First-principles data

Within r2SCAN, V12Fe5B2 [Cmmm] is found to have a bulk elastic modulus of 156 GPa.
Within r2SCAN, hexagonal beta-copper(I) thiocyanate is found to have a bulk elastic modulus of 53 GPa.
As2Se2S [C2/m] was studied in r2SCAN+rVV10, where its bulk elastic modulus equals 25 GPa.
Within r2SCAN+U, AlCrO3 [R-3] is found to have a bulk elastic modulus of 244 GPa.
Within PBEsol, silver antimony sulfide [P4_122] is found to have a bulk elastic modulus of 52 GPa.
Within r2SCAN+rVV10, MnGeTe2 [Pmn2_1] is found to have a bulk elastic modulus of 21 GPa.
Within r2SCAN+U, SrMn3O4 [P-43m] is found to have a bulk elastic modulus of 102 GPa.
Within r2SCAN+U, Fe4Mo3O15 [R3] is found to have a bulk elastic modulus of 52 GPa.
CoPdBe [I4mm] was studied in r2SCAN, where its bulk elastic modulus equals 178 GPa.
Within r2SCAN, Sr9Ni3O14 [Pmmm] is found to have a bulk elastic modulus of 113 GPa.
LiVSiO4 [Cmcm] was studied in r2SCAN, where its bulk elastic modulus equals 158 GPa.
W3Be4B4 [I4/mmm] was studied in r2SCAN, where its bulk elastic modulus equals 260 GPa.
Zr2Nb6Fe11 [P-6m2] was studied in r2SCAN, where its bulk elastic modulus equals 152 GPa.
Within r2SCAN, CuZr2N3 [P6_3/mmc] is found to have a bulk elastic modulus of 201 GPa.
hexagonal Laves phase CeOs2 was studied in r2SCAN, where its bulk elastic modulus equals 218 GPa.
potassium ferrite [Fdd2] was studied in r2SCAN, where its bulk elastic modulus equals 53 GPa.
ZrV2O5 [Cc] was studied in r2SCAN+U, where its bulk elastic modulus equals 192 GPa.
ThZr5Ni2 [Amm2] was studied in r2SCAN, where its bulk elastic modulus equals 98 GPa.
Within r2SCAN+rVV10, sulvanite-type copper tantalum selenide is found to have a bulk elastic modulus of 41 GPa.
Within r2SCAN, HfTi5C6 [C2/m] is found to have a bulk elastic modulus of 257 GPa.
RbCo5Ti5F36 [P-1] was studied in r2SCAN+U, where its bulk elastic modulus equals 10 GPa.
Within r2SCAN+U, Y2Cu2O5 [Pnma] is found to have a bulk elastic modulus of 117 GPa.
Ni2Al2Si [P-3m1] was studied in r2SCAN, where its bulk elastic modulus equals 164 GPa.
TbFe2Ge2 [I4/mmm] was studied in r2SCAN, where its bulk elastic modulus equals 114 GPa.
Within r2SCAN, Mn4ZnGa [P3m1] is found to have a bulk elastic modulus of 92 GPa.
Within PBEsol, Cr3GeC [Cmcm] is found to have a bulk elastic modulus of 222 GPa.
Within r2SCAN, ZrMnNi [Amm2] is found to have a bulk elastic modulus of 126 GPa.
Within r2SCAN, ZrTa3Fe7Co [P3m1] is found to have a bulk elastic modulus of 175 GPa.
TiNb3Be2B6 [P6/mmm] was studied in r2SCAN, where its bulk elastic modulus equals 256 GPa.
Within r2SCAN, HfRuPo [F-43m] is found to have a bulk elastic modulus of 139 GPa.
Within r2SCAN, ZrFeSi [P4/nmm] is found to have a bulk elastic modulus of 147 GPa.
Within r2SCAN+U, MnV4O5 [R-3m] is found to have a bulk elastic modulus of 179 GPa.